CoNi$_6$Cu (No. 123), $\mathrm{Zn_{Ni}}$ (next to 4 Co and 8 Ni), 1 out of 24; DFT (PBEsol); substitution energy: -0.23 eV
Te$_2$Br (No. 62), $\mathrm{I_{Br}}$ (site 2 of 2), 1 out of 16; r2SCAN+D3(BJ); substitution energy: 0.29 eV
Cu$_2$GeS$_3$ (No. 44), $\mathrm{As_{S}}$ (next to 3 Cu and 1 Ge), 1 out of 15; HSE06 hybrid DFT; substitution energy: 1.76 eV
6H-Ba$_4$Ta$_2$O$_9$ (No. 176), $\mathrm{Na_{Ba}}$ (site 2 of 3), 1 out of 8; DFT (PBEsol); substitution energy: 3.87 eV
MgPbF6 (R-3), Sn substituting for Pb, 1 in 4; DFT-LDA (remark: doubtful: it includes the strain energy of another functional's geometry); substitution energy: -2.97 eV
In7GaAs5Sb3 (Pm), Se substituting for As (site 4 of 5), 1 in 10; PET-MAD-S 1.6 (machine-learned potential); substitution energy: -0.34 eV
LaNiSb (No. 194), $\mathrm{Si_{Sb}}$, 1 out of 8; PET-OMat-S (machine-learned potential); substitution energy: 0.56 eV
L12 Ni3Sn (Pm-3m), V substituting for Sn, 1 in 8; DFT (PBEsol); substitution energy: -0.05 eV